{"compound": "orthorhombic Pb4GaTaO8", "space_group": "Cmmm, No. 65", "system": "at 4 GPa", "method": "HSE06 hybrid DFT", "average electron effective mass [m0]": 0.34}